Simulation summary

SevenNet-l3i5 (machine-learned potential) predicts that Ca3BiO6 in R-3 has a volume of 15.3 Å³/atom.
HSEsol+SOC gives ZrInAl2 in P4/mmm a density of states within about 0.2 eV of the Fermi level of 0.464 states/eV per atom, a shear modulus (Hill average) of 50.71 GPa, a Young's modulus (Hill average) of 131.0 GPa, an elastic constant C11 of 154.7 GPa, an elastic constant C12 of 100.7 GPa and an elastic constant C13 of 61.27 GPa.
r2SCAN predicts that Ba2CuO2Cl2 in I4/mmm has a formation energy of -2.36 eV/atom.
r2SCAN predicts that Cd6ZnS3Te4 in R3m has an electron effective mass of 0.11 m_e.
r2SCAN predicts that Zn3In3Si2TaO14 in P321 has a formation energy of -2.19 eV/atom.
LDA gives Co2ScO6 in P-31m (fixed Co2BiO6 cell) a density of states within about 0.2 eV of the Fermi level of 0.661 states/eV per atom, a spin polarisation near the Fermi level of -83.86 % and a largest spin moment on one atom of 0.888 μB.
HSE06 gives CrAlF6 in P4/mmm (P4/mmm-ordered, unlike-pair fraction 67%) a largest spin moment on one atom of 2.538 μB and an energy relative to the Fm-3m order of 9.651 meV/atom.
PBEsol gives Ga2SbP3 in P3m1 a density of 4.335 g/cm³, a mean distance to the nearest neighbour of 2.417 Å, a lattice constant a of 3.828 Å, a lattice constant c of 21.38 Å and a mean distance from the Sb site to its 4 nearest neighbours of 2.711 Å.
PBEsol gives ZrCu6Al in P4/mmm a formation energy of -0.06 eV/atom.
r2SCAN gives Pt2Tl3 in P-3m1 an elastic constant C33 of 160.6 GPa, an elastic constant C44 of 27.29 GPa, a Poisson's ratio (Hill average) of 0.403, a longitudinal speed of sound in a polycrystal of 2.749 km/s, a transverse speed of sound in a polycrystal of 1.107 km/s and an elastic Debye temperature of 132.5 K.
PBEsol+DMFT gives Ni5Cu2Au2 in Immm (biaxially strained by -1% in the (001) plane) a calculated band gap of 0.00 eV.
SevenNet-0+D3(BJ) (machine-learned potential) gives Ga4InAs2Sb3 in Imm2 a lowest optical phonon at the zone centre (negative if imaginary) of 35.59 cm⁻¹.